[r2SCAN] amorphous In-Ga-Zn oxide (In:Ga:Zn = 2:3:1), Ga atom (bonded to 5 O; to 6 O without the defect; 2.52 Å from the defect) at an O vacancy holding two H (charge 0; as two H on metals; the missing O was bonded to 1 In and 2 Ga; nearest metals Ga at 2.0 Å, In at 2.1 Å, Ga at 2.5 Å, In at 3.0 Å and Ga at 3.4 Å) (remark: not checked against measurements; a learned potential made the glass; with the core hole its sign may differ): initial-state ΔBE(Ga 1s) vs. the Ga mean in the defect-free film = 0.03 eV, initial-state Ga 1s core-level binding energy shift relative to the same atom in the defect-free structure = 0.17 eV